Computed values

We ran PBEsol on Al4CdAs4S in #160 (biaxially strained by +0.5% in the (10-10) plane) and found that its minimum optical phonon frequency ω_min at the Γ point (imaginary modes negative) is 40.10 cm^-1, its average ε∞ is 8.926 and its static refractive index n(0) averaged over directions is 2.988.
We ran r²SCAN on CsBaN3O6 in R3 and found that its minimum optical phonon frequency ω_min at the Γ point (imaginary modes negative) is 39.69 cm^-1, its average ε∞ is 2.349, its static refractive index n(0) averaged over directions is 1.532 and its ne − no is 0.034.
When HfPdGa2 in P4/mmm is calculated with HISS, the minimum optical phonon frequency ω_min at the Γ point (imaginary modes negative) is 99.08 cm^-1.
When MnFeZn4 in P4/mmm (+0.8% uniaxial strain along [100]) is calculated with r²SCAN, the minimum optical phonon frequency ω_min at the Γ point (imaginary modes negative) is 86.55 cm^-1.
We ran LDA on PbO in #87 (sheared by +3.6% between the [100] and [001] axes) and found that its minimum optical phonon frequency ω_min at the Γ point (imaginary modes negative) is 27.46 cm^-1.
We ran PBEsol on Zn2Pb3S2Se3 in #160 (using the Pb3Sn2S2Se3 cell parameters) and found that its minimum optical phonon frequency ω_min at the Γ point (imaginary modes negative) is -36.97 cm^-1.
When SrNiCl6 in R-3m is calculated with PET-MAD-S 1.6 (machine-learned potential), the minimum optical phonon frequency ω_min at the Γ point (imaginary modes negative) is -36.81 cm^-1.
We ran rVV10 on AgNCO in #11 (biaxially strained by +1% in the (001) plane) and found that its minimum optical phonon frequency ω_min at the Γ point (imaginary modes negative) is 38.63 cm^-1.
When Ga2InPdLa in #119 is calculated with r²SCAN, the minimum optical phonon frequency ω_min at the Γ point (imaginary modes negative) is 62.78 cm^-1.
When MoReS3Te in #156 (at p = 3 GPa) is calculated with HSE06+D3(BJ), the minimum optical phonon frequency ω_min at the Γ point (imaginary modes negative) is 41.58 cm^-1.
We ran PBEsol on Au4Pt in #87 and found that its minimum optical phonon frequency ω_min at the Γ point (imaginary modes negative) is 83.30 cm^-1.
When KB2NbO6 in #148 is calculated with PBEsol, the minimum optical phonon frequency ω_min at the Γ point (imaginary modes negative) is 109.6 cm^-1, the average ε∞ is 3.671, the static refractive index n(0) averaged over directions is 1.916 and the ne − no is -0.373.
We ran PET-MAD-S 1.6 (machine-learned potential) on Ti3Nb3Au2 in R32 and found that its minimum optical phonon frequency ω_min at the Γ point (imaginary modes negative) is 80.42 cm^-1.
When Ni2Rh4Ti2B in #139 is calculated with SevenNet-l3i5 (machine-learned potential), the minimum optical phonon frequency ω_min at the Γ point (imaginary modes negative) is -30.36 cm^-1.
When AlNi2 in #36 (at p = 5 GPa) is calculated with EAM (force field), the minimum optical phonon frequency ω_min at the Γ point (imaginary modes negative) is 74.77 cm^-1.
When NiAuIrTa in #119 is calculated with MACE-MPA-0 (machine-learned potential), the minimum optical phonon frequency ω_min at the Γ point (imaginary modes negative) is 78.36 cm^-1.
When Sn2GeSi9 in #156 (uniaxial [0001] strain of +1.2%) is calculated with PBEsol, the minimum optical phonon frequency ω_min at the Γ point (imaginary modes negative) is 38.30 cm^-1.
We ran PBEsol on D022 TaPd3 in I4/mmm (+3.6% uniaxial strain along [100]) and found that its minimum optical phonon frequency ω_min at the Γ point (imaginary modes negative) is 119.2 cm^-1.
When GdKPo2 in #194 is calculated with PBEsol, the minimum optical phonon frequency ω_min at the Γ point (imaginary modes negative) is 21.63 cm^-1.
We ran r²SCAN on LaLi3Sb2 in #164 (using the Li3LaBi2 cell parameters) and found that its minimum optical phonon frequency ω_min at the Γ point (imaginary modes negative) is 81.05 cm^-1.
We ran r2SCAN+rVV10 on Ni2Te in #63 (biaxially strained by +1.5% in the (010) plane) and found that its minimum optical phonon frequency ω_min at the Γ point (imaginary modes negative) is 78.92 cm^-1.
We ran PET-OMat-S (machine-learned potential) on MoTi2Mg in #123 and found that its minimum optical phonon frequency ω_min at the Γ point (imaginary modes negative) is 126.7 cm^-1.
We ran PET-MAD-S 1.6 (machine-learned potential) on ordered In0.5Al0.25Ga0.25Te in #5 (remark: doubtful: it relaxed to a cell whose proportions differ from the given one's by over 8%) and found that its minimum optical phonon frequency ω_min at the Γ point (imaginary modes negative) is 17.17 cm^-1.
We ran PBEsol on CaSrPI in #160 and found that its minimum optical phonon frequency ω_min at the Γ point (imaginary modes negative) is 64.88 cm^-1, its average ε∞ is 6.106, its Tr(κL)/3 at 300 K is 1.984 W m-1 K-1, its lattice contribution to the thermal conductivity normal to the c axis at 300 K is 2.327 W m-1 K-1, its c-axis phonon thermal conductivity κph at T = 300 K is 1.296 W m-1 K-1 and its mean phonon thermal conductivity κph at 300 K, excluding phonon-isotope scattering is 1.990 W m-1 K-1.
We ran PBEsol on HfZr3C2As2 in P3m1 and found that its minimum optical phonon frequency ω_min at the Γ point (imaginary modes negative) is 91.87 cm^-1, its basal-plane ρe-ph at 300 K is 51.40 μΩ cm, its c-axis electron-phonon resistivity at 300 K is 69.20 μΩ cm, its total EPC strength λ is 1.040 and its electronic mean free path ℓ at 300 K is 2.518 nm.
We ran PBEsol on ordered MgS0.5Se0.5 in #115 (biaxially strained by +1.5% in the (100) plane) and found that its minimum optical phonon frequency ω_min at the Γ point (imaginary modes negative) is 96.75 cm^-1, its Tr(κL)/3 at 300 K is 15.65 W m-1 K-1, its lattice contribution to the thermal conductivity normal to the c axis at 300 K is 16.87 W m-1 K-1, its c-axis phonon thermal conductivity κph at T = 300 K is 13.22 W m-1 K-1 and its mean phonon thermal conductivity κph at 300 K, excluding phonon-isotope scattering is 16.57 W m-1 K-1.
When NiSn in P63/mmc (on the lattice of IrSn) is calculated with BEEF-vdW, the minimum optical phonon frequency ω_min at the Γ point (imaginary modes negative) is 94.75 cm^-1.
We ran HSE06 on InAu2Y3 in #123 (biaxially strained by -1% in the (100) plane) and found that its minimum optical phonon frequency ω_min at the Γ point (imaginary modes negative) is 47.05 cm^-1.
We ran MACE-MPA-0 (machine-learned potential) on ordered EuMgSi0.5Ge0.5 in #26 and found that its minimum optical phonon frequency ω_min at the Γ point (imaginary modes negative) is 65.36 cm^-1.
We ran r²SCAN on In3Nb2HfTi6 in #65 (+2.4% biaxial strain in (001), no Poisson relaxation) and found that its minimum optical phonon frequency ω_min at the Γ point (imaginary modes negative) is 31.73 cm^-1.
We ran GFN1-xTB (tight binding) on In3BP3As in Cm and found that its minimum optical phonon frequency ω_min at the Γ point (imaginary modes negative) is -123.3 cm^-1.
When CoNiO2 in #166 (+3.6% biaxial strain in (0001), no Poisson relaxation) is calculated with HSE06, the minimum optical phonon frequency ω_min at the Γ point (imaginary modes negative) is 199.2 cm^-1.